formula  symmetry  functional  mass per unit volume [g/cc]  decomposition energy ΔEd (compound minus competing phases) [meV per atom]  cohesion energy [eV atom⁻¹]  DOS at EF [per eV per atom]
Fe₄Al₃Si  P4/mmm, no. 123  DFT (r2SCAN)  5.83  31  4.50  0.39